| formula | system | theory | remark | vibrational frequency in the harmonic approximation [cm^-1] |
|---|---|---|---|---|
| β-Si3N4(0001) with 6.0 NH2 and 6.0 NH per nm² | band of the antisymmetric N-H stretch of weakly hydrogen-bonded NH2 bonded to Si (one mode per cell) at the reacting site after the step N-H* + RuCp2 → N-Ru(C5H5)* + CpH, 1.5 nm² cell | rev-vdW-DF2 | such values missed their lab check in r2SCAN+rVV10; the product may have lower forms | 3490 |
| low-cristobalite SiO2(101) (single-silanol coverage: 4.9 nm⁻²) | band of the O-H stretch of OH bonded to Hf (the highest in wavenumber of 3 such; one mode per cell) at the reacting site after the step O-HfCl(OH)2* + H2O → O-Hf(OH)3* + HCl (earlier: HfCl4 binds at O-H and loses Cl as HCl, then H2O replaces the grafted group's Cl with OH, releasing HCl (twice)), in-plane cell area of 1.6 nm² | DFT-PBEsol | such values missed their lab check in r2SCAN+rVV10; the product may have lower forms | 3828 |